Calculated properties

crystal  system  functional  remark  thermodynamic energy threshold E_thr at 0 K [eV]
electron-impact cracking of ZrCl₄(C₂H₄) gas to ZrCl₃(C₂H₄)⁺ + Cl + 2e⁻  -  PBE0-D3(BJ)//ωB97X-D3(BJ)  not checked against measurements  11.15
electron-impact cracking of HfF(OH)₃ gas to Hf(OH)₃⁺ + F + 2e⁻  -  ωB97M-V//ωB97X-D3(BJ)  not checked against measurements  13.32
the gas-phase dissociative ionization e⁻ + B(OMe)3 → B(OMe)2 + OCH3⁺ (rearranged) + 2 e⁻  -  ωB97M-V//ωB97X-D3(BJ)  not checked against measurements  12.96
gas-phase dissociative ionization e⁻ + 4-CF3C6H4NH2 → C6H6N⁺ (SMILES Nc1cc[c]cc1) + CF3 + 2 e⁻  parent molecule: 4-(trifluoromethyl)aniline  PBE0-D3(BJ)//ωB97X-D3(BJ)  -  12.19
gas-phase dissociative ionization e⁻ + PMe2(iPr) → PMe2 + iPr⁺ + 2 e⁻  -  r2SCAN-D4//ωB97X-D3(BJ)  not checked against measurements  9.98
electron-impact cracking of VOCl gas to VO⁺ + Cl + 2e⁻  -  CCSD(T)//ωB97X-D3(BJ)  not checked against measurements; some of this molecule's thresholds have a large triples correction  11.73
the gas-phase dissociative electron attachment e⁻ + Al(OEt)3 → Al(OEt)2 + OEt⁻  -  B2GP-PLYP-D3(BJ)//ωB97X-D3(BJ)  not checked against measurements  3.30
dissociative electron attachment to gas-phase SiH₂Br₂ yielding H⁻ and SiHBr₂  -  r2SCAN-D4//ωB97X-D3(BJ)  not checked against measurements  2.90
gas-phase dissociative electron attachment e⁻ + GeCl2(NMe3) → GeCl(NMe3)⁻ (as loosely held pieces) + Cl  -  r2SCAN-D4//ωB97X-D3(BJ)  not checked against measurements  3.68
the gas-phase dissociative ionization e⁻ + TaCl2(OH) → TaCl2⁺ + OH + 2 e⁻  -  ωB97M-V//ωB97X-D3(BJ)  not checked against measurements; a ground state's spin is unsure; spin-contaminated  13.28
gas-phase dissociative electron attachment e⁻ + BMe2(NHMe) → BMe(NHMe) + CH3⁻  -  PBE0-D3(BJ)//ωB97X-D3(BJ)  not checked against measurements  4.32
gas-phase dissociative electron attachment e⁻ + SiH2(NsBu2) → SiH2 + NsBu2⁻  -  B2GP-PLYP-D3(BJ)//ωB97X-D3(BJ)  not checked against measurements  2.15